First-principles data

Within DFT-PBE, Al2NP [P3m1] (-4.5% biaxial strain in the (0001) plane, other dimensions held) is found to have an average nearest-neighbor distance of 1.991 angstrom, a shortest Al nearest-neighbour distance of 1.883 angstrom and a longest Al bond length in the first coordination shell of 1.985 angstrom.
An atomically thin sheet of lead sulfate was studied in DFT-PBEsol, where its average nearest-neighbor distance equals 1.647 angstrom, its z_max − z_min of the atomic positions equals 2.566 angstrom, its a-axis length equals 8.755 angstrom, its unit-cell edge length b equals 10.18 angstrom and its mean distance between the lead site and the 3 closest atoms equals 2.478 angstrom.
Within DFT-PBE, tetragonal Ga1 In2 P2 Sb1 [I4mm] (cell parameters taken from In2GaAs2Sb) is found to have an average nearest-neighbor distance of 2.646 angstrom and a mean distance between the phosphorus site and the 6 closest atoms of 2.869 angstrom.
hexagonal Mo1 Se4 W1 [P-6m2] (+2.25% biaxial (0001) strain at constant perpendicular cell length) was studied in PBE+D3(BJ), where its average nearest-neighbor distance equals 2.546 angstrom, its shortest W nearest-neighbour distance equals 2.549 angstrom and its longest W bond length in the first coordination shell equals 2.549 angstrom.
trigonal Al2 In1 N3 [P3m1] (cell parameters taken from GaAl2N3) was studied in DFT-PBEsol, where its average nearest-neighbor distance equals 1.853 angstrom and its mean distance between the indium site and the 4 closest atoms equals 2.030 angstrom.
hexagonal yttrium scandate [P6_3/mmc] (cell parameters taken from YTiO3) was studied in DFT-PBE, where its average nearest-neighbor distance equals 2.075 angstrom and its mean distance between the scandium site and the 5 closest atoms equals 2.028 angstrom.
Within DFT (LDA), an atomically thin sheet of Nb2 S3 Se1 is found to have an average nearest-neighbor distance of 2.465 angstrom, a z_max − z_min of the atomic positions of 3.266 angstrom, an a-axis length of 3.312 angstrom, a unit-cell edge length b of 5.738 angstrom and a mean distance between the niobium site and the 6 closest atoms of 2.480 angstrom.
Within DFT-PBEsol, trigonal Hf1 N3 Nb1 Zr1 [P3m1] (ε = +4.5% along [0001], all other strain components zero) is found to have an average nearest-neighbor distance of 2.251 angstrom, a shortest N nearest-neighbour distance of 2.241 angstrom and a longest N bond length in the first coordination shell of 2.327 angstrom.
Within DFT-PBE, tetragonal strontium chloride [P4_2/mnm] (cell parameters taken from CaCl2) is found to have an average nearest-neighbor distance of 2.747 angstrom and a mean distance between the strontium site and the 6 closest atoms of 2.767 angstrom.
β-nickel monoaluminide (+3% [110]/[001] shear strain) was studied in DFT-PBEsol, where its average nearest-neighbor distance equals 2.447 angstrom, its shortest Al nearest-neighbour distance equals 2.447 angstrom and its longest Al bond length in the first coordination shell equals 2.518 angstrom.
hexagonal Co1 Mn1 Te4 Zr12 [P-62m] (+3% biaxial (0001) strain at constant perpendicular cell length) was studied in DFT (LDA), where its average nearest-neighbor distance equals 2.807 angstrom, its shortest Mn nearest-neighbour distance equals 2.579 angstrom and its longest Mn bond length in the first coordination shell equals 2.579 angstrom.
δ′-niobium nitride (-3% biaxial (10-10) strain at constant perpendicular cell length) was studied in DFT-PBEsol, where its average nearest-neighbor distance equals 2.142 angstrom, its shortest N nearest-neighbour distance equals 2.142 angstrom and its longest N bond length in the first coordination shell equals 2.158 angstrom.